First-principles data

| formula | theory | density of states within about 0.2 eV of the Fermi energy [states/eV per atom] |
|---|---|---|
| C49 hafnium disilicide | DFT-PBE | 0.249 |